| Formula | Symmetry | System | Theory | Remark | Result | observed |
|---|---|---|---|---|---|---|
| bismuth oxyselenide (Bi2O2Se) | I4/mmm | - | DFT (LDA) | - | computed band gap 0.5 eV | - |
| Sr4SiGeO8 | F222 | [100]–[001] shear strain: +0.75% | rigid-ion Morse (force field) | without LO-TO splitting | top zone-centre optical mode 880 cm-1 | - |
| CdRuPdIn | F-43m | - | PET-OMat-S (machine-learned potential) | without LO-TO splitting | top zone-centre optical mode 173 cm-1 | - |
| A15 vanadium-gallium | Pm-3n | - | DFT-HSE06 | without LO-TO splitting | top zone-centre optical mode 267 cm-1 | - |
| RbZn2BO3Cl2 | R32 | - | r2SCAN+D4 | - | static εr 5 | - |
| ThCr2Si2-type SrCo2Si2 | I4/mmm | - | MS2 | - | average DOS within approximately ±0.2 eV of the Fermi level 0.286 states/eV per atom | - |
| SrPt2Au3 | P6/mmm | - | DFT-PBEsol | - | ΔEf -0.4 eV atom⁻¹ | - |
| MgGaAlSeS2Te | P1 | - | DFT-r2SCAN | without LO-TO splitting | top zone-centre optical mode 432 cm-1 | - |
| BaLaCuO4 | I4mm | - | r2SCAN+D4 | - | ΔEf -2.5 eV atom⁻¹ | - |
| Ga2SiSe | I-42d | - | DFT-PBEsol | - | elastic stiffness coefficient c13 44.88 GPa; elastic stiffness coefficient c33 96.26 GPa; elastic stiffness coefficient c44 43.23 GPa; Poisson's ratio (Voigt–Reuss–Hill average) 0.266; longitudinal wave speed cL in a polycrystal 4.916 km/s; speed of sound (shear waves, polycrystal) 2.777 km/s | - |
| ramsdellite titanium dioxide | - | biaxial ε∥ = +1.2%, (100) plane | r2SCAN+D3(BJ) | - | one-third of the trace of the high-frequency dielectric tensor 5.714; long-wavelength refractive index n∞ averaged over polarisation directions 2.390 | unstrained TiO2 (phase not stated): refractive index = 2.584 (single crystal); unstrained TiO2 (rutile, P42/mnm): electronic permittivity = 7.37 (weighted mean over directions) |
| RhPt2Sn | P4/mmm | - | DFT-HSE06 | - | ΔEf -0.5 eV atom⁻¹ | - |
| PbSi2CGe2 | P3m1 | +3% biaxial (11-20) strain at constant perpendicular cell length | DFT-PBEsol | without LO-TO splitting | top zone-centre optical mode 681 cm-1 | - |
| HfCu4ZnAl2 | P4/mmm | - | MACE-MPA-0 (machine-learned potential) | - | average volume per atom 14 Å3/atom | - |
| CdAuSn | F-43m | - | revTPSS | - | average volume per atom 23 Å3/atom | - |
| ScSbSe | P4/nmm | - | DFT-HSE06 | without LO-TO splitting | top zone-centre optical mode 247 cm-1 | - |
| PbTi2O5 | Pmmn | at 3 GPa | GFN1-xTB (tight binding) | - | average volume per atom 10 Å3/atom | - |
| Ba3InO | Pm-3m | +3% biaxial strain in the (001) plane | DFT-HSE06 | - | computed band gap 0.0 eV | - |
| Ag2ZnSiTe4 | I-4 | - | DFT-PBEsol | - | conduction-band effective mass 0.07 m_e | - |
| MgZnO2 | Cmmm | - | DFT-r2SCAN | - | average lattice thermal conductivity at 300 K 27.75 W/(m K); directionally averaged lattice thermal conductivity at 300 K without isotope scattering 29.46 W/(m K) | - |
| CoNi5 | Cmmm | - | DFT-r2SCAN | - | net magnetic moment μ 0.9 μ_B/atom | - |
| ZrTaAlC | Cm | - | WC | - | average DOS within approximately ±0.4 eV of the Fermi level 0.354 states/eV per atom | - |
| Sc3CoAl3Ge2 | P-62m | +1% biaxial strain in the (10-10) plane | SevenNet-l3i5 (machine-learned potential) | - | E_strain 1.688 meV atom⁻¹; mean biaxial stress (tension positive) 1.575 GPa | - |
| Ti3Te2Se | R32 | lattice fixed to that of Zr3Te2Se | DFT-PBEsol | - | softest optical mode frequency at q = 0 (negative if unstable) 78.23 cm-1 | - |